Computed values

| formula | system | functional | remark | reactive adsorption energy from the gas (negative if exothermic) [eV] |
|---|---|---|---|---|
| atomic N adsorbed on amorphous SiO2 with 4.1 Si-CH3 per nm² | coverage 0.69 per nm², reacted: CH3N (with CH3 from the surface, on Si) | r2SCAN+rVV10 | not checked against measurements; one small patch, and a learned potential made the glass; other products may be lower | -3.63 |
| Si(nPr)Cl3 adsorbed on bare θ-TaN(0001), ending in Ta | coverage 1.12 per nm², reacted: split into SiC3H7 (on Ta) and 3 × Cl (on Ta), 3 Si-Cl bonds opened | vdW-DF2 | the same calculation in r2SCAN+rVV10 missed its lab check; the surface is metastable, as it has a lower form; other products may be lower | -5.64 |